{"compound": "Sc2RuAu", "space_group": "P4/mmm", "method": "r2SCAN", "optical reflectivity R at 450 nm [%]": 43, "optical reflectivity R at 550 nm [%]": 39, "optical reflectivity R at 633 nm [%]": 49, "optical reflectivity R at 650 nm [%]": 51}
{"compound": "Ca3Cu4Zn2", "space_group": "C2/m", "method": "r2SCAN", "unscreened Drude plasma frequency ħω_p [eV]": 4.96, "smallest principal value of unscreened ħω_p [eV]": 4.09, "lowest plasmon frequency [eV]": 11.24, "Q_LSP (−ε′/ε″) at 633 nm": 1.0, "solar energy absorption of an opaque layer [%]": 28, "T_vis of a 10 nm film [%]": 35}
{"compound": "NaLiRuO3", "space_group": "C2/m", "method": "r2SCAN", "CBM effective mass [m0]": 19.00}
{"compound": "ZrRhIrAl", "space_group": "F-43m", "method": "r2SCAN", "plasma frequency [eV]": 4.27, "√⟨v_F²⟩ [×10⁵ m/s]": 4.10, "figure of merit ρ0λ [×10⁻¹⁶ Ω m²]": 12.1, "current spin polarisation P [%]": 22}
{"compound": "Heusler Au2MnIn", "method": "r2SCAN", "lightness (L*)": 82, "redness (a*)": 3, "b* coordinate in CIELAB colour space": 2, "C*ab": 4}
{"compound": "Ca6Pt5", "space_group": "Immm", "method": "r2SCAN", "average net Bader charge per Ca atom [e]": 1.35, "average net Bader charge per Pt atom [e]": -1.62}
{"compound": "KAuIn3", "space_group": "I4mm", "method": "r2SCAN", "wavelength of the dip in R(λ) [nm]": 480, "reflectance at the dip [%]": 51}
{"compound": "Ba3Sr2In2", "space_group": "R-3m", "method": "r2SCAN", "5d-projected local density of states at the Fermi level per eV per barium atom": 0.51, "4d-projected local density of states at the Fermi level per eV per strontium atom": 0.55, "5s-projected local density of states at the Fermi level per eV per indium atom": 0.019, "5p-projected local density of states at the Fermi level per eV per indium atom": 1.26}
{"compound": "C5H11Cl3GaN", "space_group": "P-1", "method": "r²SCAN+rVV10", "shear elastic modulus [GPa]": 4.2, "Young modulus [GPa]": 11.0, "transverse contraction ratio": 0.32, "crystallographic density Dx [g/cc]": 1.79, "bulk modulus [GPa]": 9.9, "universal anisotropy factor AU": 2.9}
{"compound": "Zr5Ni2Sb", "space_group": "I4/mcm", "method": "r2SCAN", "mean atoms-in-molecules (AIM) basin volume for Zr [Å^3]": 17.4, "mean atoms-in-molecules (AIM) basin volume for Ni [Å^3]": 20.3, "mean atoms-in-molecules (AIM) basin volume for Sb [Å^3]": 32.1}
{"compound": "YBi(AsO4)2", "space_group": "I-4m2", "method": "r2SCAN", "electron mass m* in the basal (ab) plane [m0]": 0.46, "c-axis electron effective mass [m0]": 1.6}
{"compound": "MgTi2O4", "space_group": "P1", "method": "r²SCAN+U", "second-order elastic constant C44 [GPa]": 65.9, "second-order elastic constant C55 [GPa]": 46.4, "second-order elastic constant C66 [GPa]": 52.8, "second-order elastic constant C14 [GPa]": -15.5, "second-order elastic constant C15 [GPa]": -1.1, "second-order elastic constant C16 [GPa]": 0.6}